Simulation summary

Within r2SCAN, Al<sub>2</sub>AsIn<sub>2</sub>PSb<sub>2</sub> (Fmm2) is found to have a hole mass (harmonic mean over directions) of 0.148 m_e, a highest zone-centre vibration of the computed cell of 360.6 cm⁻¹ and an energy of mixing from In4PAsSb2 and Al4PAsSb2 in the I-42m structure of 10.77 meV/atom.